Simulation summary

Crystal & Symmetry & Case & Functional & Remark & Result \\
\hline
antipolar Pbca Hf0.5Zr0.5O2 (100) slab in vacuum (6 cation layers) & - & top and bottom each with 1 replacement(s) of one O by 2 F per 27 Å² cell, alternating atomic layers of Hf and Zr, (hkl) in the 10.0 × 5.2 × 5.1 Å setting & r2SCAN+rVV10 & not checked against measurements; the bare film is only metastable & surface reaction energy for HF on the bare film, per O swapped for 2 F with H2O eliminated (negative if downhill) -2.733 eV; change in ionization potential relative to the bare film (from the bulk VBM, averaged over both surfaces) 1.18 eV \\
hydroxylated monoclinic HfO2(-111), with 2.3 terminal OH and 2.3 bridging OH per nm² & - & N atom (in C8H21HfN2O; bonded to 2 C and Hf) of the adsorbed product of the step O-Hf(NEt2)3* + H2O → O-Hf(NEt2)2(OH)* + HNEt2 (earlier: Hf(NEt2)4 binds at O-H and loses NEt2 as HNEt2), coverage 0.76 per nm² & PBEsol ΔSCF on r2SCAN+rVV10 geometries & not checked against measurements; the product may have lower forms & N 1s binding energy shift with respect to N bonded to 2 C and Hf in gas-phase tetrakis(diethylamido)hafnium 0.01 eV \\
orthorhombic CMo2 & Pbcn & In on the Mo site & DFT (r2SCAN) & not checked against measurements & solution energy of In relative to bulk In and bulk Mo 2.60 eV \\
the aqueous oxidation of the Ge-Ge bond of GeH2(GeH3)-GeH3 (a cluster model of germanium) by HOCl & - & 3 further explicit waters, etchant at 1 mol/L, one-step oxidation & r2SCAN-D4/SMD//B3LYP-D4 & this method missed its lab check; the change with temperature is unreliable; B3LYP-D4 and ωB97M-V disagree, so the saddle may be misplaced; only the oxidant's O transfer was searched, and its Cl transfer may be much faster; ωB97M-V's barriers for Ge and SiGe are far above those from measured etch rates & log10 k (Eyring, per bond, k in s⁻¹, 80 °C, 1 M etchant) -1.4 \\
gaseous SnH3(hmds) & - & name: (bis(trimethylsilyl)amido)trihydridotin & ωB97M-V//ωB97X-D3(BJ) & - & contribution of tin 5p atomic orbitals to the molecular orbital holding the excess electron in the relaxed anion 42 %; contribution of tin 5s atomic orbitals to the molecular orbital holding the excess electron in the relaxed anion 19 %; contribution of hydrogen 1s atomic orbitals to the molecular orbital holding the excess electron in the relaxed anion 17 %; contribution of nitrogen 2p atomic orbitals to the molecular orbital holding the excess electron in the relaxed anion 12 %; RMS radius of the excess-electron orbital in the relaxed anion 2.2 Å \\
cubic Nb & Im-3m & Ar_Nb at the 1/2⟨111⟩ screw dislocation, Burgers vector b = 1/2⟨111⟩, ξ = ⟨111⟩, linear defect density of 1 per 8.5 Å & DFT (PBEsol) & - & dNN(Ar) in the bulk 2.61 Å; Lowdin charge of Ar, bulk 0.49 e \\
the first intermediate in the aqueous cleavage of the Zr-N bond of ZrF3-NH2 (a cluster model of the oxidised surface of a nitride of Zr) by H2O2 (keeping its O-O bond) & - & 3 further explicit waters, etchant at 1 mol/L, a path on which the metal first binds the new group; at this point: with the bond whole and a new group other than water on the metal & B3LYP-D4/C-PCM & - & Zr–N distance to the leaving group 2.375 Å \\
clean a-Al2O3 slab & - & surface Al atom (bonded to 5 O; 2.4 Å below the adsorbate-free surface's top heavy atom) beside intact adsorbed AlCl3, θ = 0.90 nm⁻² & r2SCAN ΔSCF on r2SCAN+rVV10 geometries & its lab check passed, but had no case like this; one small patch, and a learned potential made the glass; partly dissociated, with a bond stretched by over 18%; a bond of the surface opens & ΔBE(Al 2p3/2) vs. the substrate peak 0.46 eV; initial-state term of ΔEB(Al 2p3/2) relative to the substrate line 0.37 eV; final-state contribution to the Al 2p3/2 core-level shift relative to the substrate peak 0.09 eV \\